amorphous InGaZnO$_{4}$ cooled from the melt at 3 K/ps, O atom (neighbours Ga at 1.86 Å (which has 4 O), In at 2.06 Å (5 O), In at 2.20 Å (5 O)), defect-free melt-quenched model 2, after rearrangement to a lower-energy configuration, 1 eV broadening, energies calibrated against the measured peak of ZnO by LAK with a full core hole on r²SCAN geometries (remark: such values missed their lab check; a learned potential made the glass) => O K-edge absorption onset at a cross section of 0.25 Mb 531.74 eV, O K-edge XAS intensity-weighted average energy (IWAE, 528–548 eV) 538.41 eV, energy position of peak 1 of 3 in the O K-edge X-ray absorption near-edge structure 533.3 eV, position of the 2nd of 3 oxygen K-edge absorption peaks 536.6 eV, O K-edge photoabsorption peak location (no. 3 of 3) 538.9 eV
non-crystalline In-Zn oxide of metal composition In:Zn = 1:1, O atom (neighbours Zn at 1.96 Å (which has 4 O), In at 2.03 Å (5 O), In at 2.13 Å (5 O); 2.53 Å from the defect) at an O vacancy (charge +2; the missing O was bonded to 4 In; nearest metals In at 2.1 Å, In at 2.3 Å, In at 2.6 Å, In at 2.7 Å and Zn at 3.0 Å), broadened by 1 eV, energy scale aligned to the experimental peak of ZnO by r²SCAN with a full core hole (remark: such values missed their lab check; a learned potential made the glass; includes a lasting rearrangement of the glass) => O K-edge absorption onset at a cross section of 0.25 Mb 530.81 eV, O K-edge XAS intensity-weighted average energy (IWAE, 528–548 eV) 538.27 eV, energy position of peak 1 of 3 in the O K-edge X-ray absorption near-edge structure 532.2 eV, position of the 2nd of 3 oxygen K-edge absorption peaks 536.4 eV, O K-edge photoabsorption peak location (no. 3 of 3) 539.9 eV
non-crystalline In-Ga oxide of metal composition In:Ga = 1:1, O atom (neighbours Ga at 1.84 Å (which has 4 O), In at 2.03 Å (5 O), In at 2.21 Å (6 O)), defect-free melt-quenched model 2, after rearrangement to a lower-energy configuration, 1 eV broadening, energies calibrated against the measured peak of ZnO by r²SCAN with a full core hole (remark: such values missed their lab check; a learned potential made the glass) => O K-edge absorption onset at a cross section of 0.25 Mb 531.79 eV, O K-edge XAS intensity-weighted average energy (IWAE, 528–548 eV) 538.29 eV, energy position of peak 1 of 2 in the O K-edge X-ray absorption near-edge structure 535.4 eV, position of the 2nd of 2 oxygen K-edge absorption peaks 544.8 eV
non-crystalline In-Ga oxide of metal composition In:Ga = 3:1, O atom (neighbours Ga at 1.90 Å (which has 3 O), Ga at 2.14 Å (4 O), In at 2.19 Å (6 O), In at 2.37 Å (6 O); 2.61 Å from the defect) at an O vacancy (charge 0; the missing O was bonded to 1 In and 2 Ga; nearest metals Ga at 1.6 Å, Ga at 1.9 Å, In at 2.0 Å, Ga at 3.2 Å and In at 3.2 Å), broadened by 1 eV, energy scale aligned to the experimental peak of ZnO by r²SCAN with a full core hole (remark: such values missed their lab check; a learned potential made the glass) => O K-edge absorption onset at a cross section of 0.25 Mb 531.31 eV, O K-edge XAS intensity-weighted average energy (IWAE, 528–548 eV) 538.44 eV, energy position of peak 1 of 2 in the O K-edge X-ray absorption near-edge structure 533.5 eV, position of the 2nd of 2 oxygen K-edge absorption peaks 538.3 eV